Calculated properties

r2SCAN molecular dynamics predicts that the recoil ejection of Si(OH) from the surface of amorphous SiO₂ bearing OH, in a rearranged configuration (single trajectory, recoil energy 25.65 eV, whole Si(OH) group kicked along the outward surface normal, 3 Si–O bonds to the surface, group's Si atom 1.69 Å below the topmost atom, 1.45 nm² cell, 0 K) (remark: a learned potential made the glass) has a kinetic energy of the Si(OH) centre-of-mass motion normal to the surface after 55.2 fs of 4.12 eV, a kinetic energy of the Si(OH) centre-of-mass motion normal to the surface after 66.03 fs of 3.62 eV and a kinetic energy of the Si(OH) centre-of-mass motion normal to the surface after 80.16 fs of 3.20 eV.